compound & symmetry & method & magnetic moment [μB/atom] \\
\hline
orthorhombic C₄GeLa₄Mn₈Si₃ & Pmm2 & r²SCAN & 0.00 \\